Calculated properties

* Cl absorbed interstitially just under the Si-terminated PtSi(011) surface, lattice parameters ordered b < a < c, 1.3 atoms nm⁻² Cl, minimum-energy site 2.37–4.73 Å into the slab: rev-vdW-DF2 (remark: metastable, as a structure with a displaced host atom lies lower) Cl height above the topmost atoms of the clean surface -4.83 angstrom, distance from the chlorine atom to its nearest silicon neighbor 2.12 angstrom, distance from the chlorine atom to its nearest platinum neighbor 2.40 angstrom, q_Bader(Cl) -0.62 e
* HfZrO4 (Pc), Ti on Hf's site, net spin 2 μB at charge +2 and 1 μB at charge +1: HSE06 + one-dimensional multiphonon theory (remark: the same atoms are lower as another defect; the host also self-traps holes; such values missed their lab check badly, and real capture can be far faster) direct nonradiative multiphonon hole capture cross section at T = 300 K, initial charge state +1 6e-18 cm², direct nonradiative multiphonon hole capture cross section at T = 150 K, initial charge state +1 2.8e-19 cm², direct nonradiative multiphonon hole capture cross section at T = 450 K, initial charge state +1 2.7e-17 cm², hole capture coefficient C_p at 300 K by direct multiphonon capture, initial charge state +1 4.5e-11 cm³/s, thermal activation energy of σ_p near 300 K, hole capture by the defect in charge state +1 0.11 eV
* HfSiO4 (I41/amd), Si on Hf's site next to a vacancy of O, charge +1, spin 1/2, about Cs symmetry, nucleus: Hf with 8 O at 2.10 to 2.28 Å, 3.65 Å from the atom with the most spin: HSE06 (remark: this charge is never the stable one; the isotropic part lacks core polarization) smallest-magnitude principal value of the ¹⁷⁷Hf hyperfine tensor 27.7 MHz, principal component of A(¹⁷⁷Hf) with the second-largest magnitude 27.8 MHz, ¹⁷⁷Hf A-tensor eigenvalue of largest magnitude 34.5 MHz
* a-SiO2 with a free-OH surface coverage of 1.4 groups/nm², etch step (*O)2SiF2 + HF(g) + HF(g) → (*O)SiF3 + *OH + HF(g) (HF breaking the Si-O back bond, with a second HF as the proton's relay; once the site has reacted with 1 HF), Si site with initial bond lengths Si-F 1.58, 1.58 Å and Si-O 1.59, 1.61 Å, breaking the 1.59 Å bond, 1.45 nm² cell: r2SCAN+rVV10 (remark: one patch of a glass that a learned potential made; one site of one small amorphous model; the surface is metastable, as it has a lower form) highest occupied level of the slab relative to the vacuum level before reaction -8.19 eV, lowest unoccupied level of the slab relative to the vacuum level before reaction -2.19 eV
* F-43m phase of InP with Pb-for-In substitution at 6.25% of the In positions (doping level 1.2×10²¹ cm⁻³), neutral dopant repeated periodically, cell clamped at the dopant-free r2SCAN+rVV10 lattice, SO coupling ignored: r2SCAN (remark: not checked against measurements; its carriers are neither clearly free nor bound) calculated mean energy of the majority-spin in-gap impurity band above the valence band maximum 1.03 eV, calculated lower edge of the spin-up (majority) impurity band in the bandgap relative to E_V 0.59 eV, calculated top of the majority-spin in-gap impurity band relative to the VBM 1.12 eV, electron filling of the in-gap majority-spin dopant band 94 %, fraction of the majority-spin in-gap impurity band localized on Pb 26 %, degree of localisation of the majority-spin in-gap impurity band on the atoms neighbouring Pb 48 %
* pristine Ag(111), ordered monolayer of the phosphonic acid C10H6F17O3P (R-PO(OH)2 → RPO3* + H2, R = 1H,1H,2H,2H-perfluorodecyl): BEEF-vdW on rev-vdW-DF2 geometries (remark: not checked against measurements; a small difference, which magnifies errors) differential reaction energy per molecule from 2.32 to 2.78 molecules/nm² (negative = favorable) -0.9 eV, differential reaction energy per molecule from 2.78 to 3.47 molecules/nm² (negative = favorable) -1.3 eV
* B(OH)2-OSi(OH)3 + H3PO4 reaction in water (B–O cleavage, borosilicate glass cluster model), no additional explicit H2O molecules, 1 mol/L etchant, associative route: B3LYP-D4/C-PCM (remark: this method missed its lab check) free energy difference at 25 °C between the two points that fix the ωB97M-V barrier (upper minus lower) 52.9 kJ mol⁻¹
* bilayer of α-In2Se3-type In2Te3 (fourfold side down) in AbBcA BcCaB stacking, bottom-up stacking notation, uppercase anions: HSE06-D3(BJ) on r2SCAN+rVV10 geometries (remark: not checked against measurements; a layer's own planes slip at some shifts, so it may keep its form only by symmetry) electrostatic potential difference (vacuum above minus vacuum below) -1975.2 mV